Calculated properties

| crystal | space group | case | method | calculated bandgap [eV] |
|---|---|---|---|---|
| rhombohedral SrSn2N2 | R-3m | - | optB86b-vdW | 0.59 |
| trigonal CoNiCuAl3 | P3m1 | (11-20) biaxial strain, ε = -1.6% | hybrid DFT (HSE06) | 0.00 |